Calculated properties

HSE06 hybrid DFT gives LaCu3Sb2 (space group P-3m1) (remark: doubtful: it includes the strain energy of another functional's geometry) a formation enthalpy of -0.54 eV atom⁻¹.